Calculated properties

thermal ALD of MoSi2 on Mo/Si-terminated tetragonal MoSi2(110) from Mo(N(CH3)2)4, then SiHCl3, then H2, doses: 10 Pa for 2 s then 100 Pa for 10 s then 100 Pa for 10 s, with 5 s purges by a mean-field microkinetic model on RPBE//rev-vdW-DF2 (worse than guessing on published processes) (remark: this model missed its lab check; growth from the precursor alone may be false; the model has no sink for the precursor's carbon, so any that stays limits growth; some by-products' volatility is assumed; no growth of MoSi2; that may be false, as this functional puts deposition too far uphill) → net growth per cycle (GPC) of Mo at 400 °C -0.13 atoms/nm², net growth per cycle (GPC) of Si at 400 °C -0.26 atoms/nm²
thermal ALD of Mo on Mo(110) from Mo((CH3)3CN)2Cl2, then O2, doses: 10 Pa for 2 s then 100 Pa for 10 s, with 5 s purges by a mean-field microkinetic model on r2SCAN+rVV10//rev-vdW-DF2 (worse than guessing on published processes) (remark: this model missed its lab check; the model has no sink for the precursor's carbon, so any that stays limits growth; saturation is unsure, as dense layers rebuild the surface; no growth of Mo, with solid MoO2 favoured; that may be false, as this functional puts deposition too far uphill) → net growth per cycle (GPC) of Mo at 100 °C 0.00 atoms/nm²
Mo5Si3 thermal ALD with alternating Mo(C6H6)2 and Si3H8 pulses, Mo(C6H6)2 first, on Si-terminated Mo5Si3(110), doses: 10 Pa for 2 s then 100 Pa for 10 s, with 5 s purges by a mean-field microkinetic model on rev-vdW-DF2 (worse than guessing on published processes) (remark: this model missed its lab check; the model has no sink for the precursor's carbon, so any that stays limits growth; no growth of Mo5Si3, with solid SiC favoured; that may be false, as this functional puts deposition too far uphill; the lack of growth may be false, as a ligand can't leave in the model) → net growth per cycle (GPC) of Mo at 200 °C 0.00 atoms/nm², net growth per cycle (GPC) of Si at 200 °C 0.00 atoms/nm²